Relaxed structures from a DFT study of the reaction SiCl4* → SiCl3* + Cl* on Si-terminated Mo3Si(110) precovered with 8.9 O per nm²

They can include metastable forms and reference structures, such as a clean host or a free molecule. Learned potentials proposed many of the starting structures, and made any amorphous part.

A slab (Mo48O12Si24), relaxed in rev-vdW-DF2 with the first 32 atoms held:
84
Lattice="11.9807 0 0 -3.9936 11.2955 0 0 0 25" pbc="T T F"
Si 5.99 0 6
Si 9.984 1.412 6
Si 1.997 2.824 6
Si 5.99 4.236 6
Si -1.997 5.648 6
Si 1.997 7.06 6
Si 5.99 8.472 6
Si -1.997 9.884 6
Mo 0.499 0.706 6.865
Mo 3.494 0.706 6.865
Mo -0.499 3.53 6.865
Mo 8.486 3.53 6.865
Mo 4.493 6.354 6.865
Mo 7.488 6.354 6.865
Mo 0.499 9.178 6.865
Mo 3.494 9.178 6.865
Mo 7.987 0.706 7.729
Mo 5.99 2.118 7.729
Mo 3.994 3.53 7.729
Mo 1.997 4.942 7.729
Mo 0 6.354 7.729
Mo -1.997 7.766 7.729
Mo 7.987 9.178 7.729
Mo 5.99 10.589 7.729
Mo 1.498 2.118 8.594
Mo 10.483 2.118 8.594
Mo 6.489 4.942 8.594
Mo 9.485 4.942 8.594
Mo 2.496 7.766 8.594
Mo 5.491 7.766 8.594
Mo -1.498 10.589 8.594
Mo 1.498 10.589 8.594
Si -0.018 4.234 9.439
Si 0.001 8.477 9.447
Si -3.982 11.279 9.45
Si 3.986 1.407 9.479
Si 7.976 2.829 9.471
Si 4 5.666 9.46
Si 7.984 7.048 9.466
Si 4.006 9.875 9.462
Mo 9.492 0.63 10.341
Mo 6.551 0.723 10.343
Mo 5.484 3.467 10.345
Mo 2.553 3.563 10.322
Mo 1.488 6.283 10.29
Mo -1.441 6.414 10.316
Mo -2.516 9.116 10.334
Mo 6.549 9.192 10.339
Mo -0.06 2.146 11.121
Mo 9.901 3.534 11.142
Mo 1.915 9.194 11.143
Mo 1.891 0.746 11.203
Mo 7.974 5.048 11.219
Mo 5.903 6.413 11.165
Mo 3.901 7.846 11.2
Mo -0.067 10.651 11.189
Mo 0.465 4.883 12.06
Mo 3.479 5.031 12.121
Mo -0.448 7.779 12.121
Mo 7.472 2.096 12.198
Mo 4.413 2.151 12.193
Mo 8.477 7.735 12.185
Mo 4.524 10.623 12.198
Mo 7.483 10.569 12.192
Si 1.851 2.907 12.74
Si 6.089 4.251 12.713
Si -1.786 5.576 12.734
Si 1.899 7.017 12.71
Si 6.023 8.361 12.743
Si -1.885 9.847 12.736
Si 10.18 1.494 12.781
Si 1.976 11.087 12.781
O 5.208 5.549 13.226
O 8.628 5.873 13.227
O 4.475 0.309 13.258
O 9.202 2.724 13.264
O 4.526 8.762 13.27
O -2.731 11.145 13.272
O 10.058 0.065 13.61
O 7.284 0.401 13.592
O 6.002 2.851 13.593
O 3.259 3.266 13.585
O -1.891 8.428 13.597
O 7.332 8.873 13.621
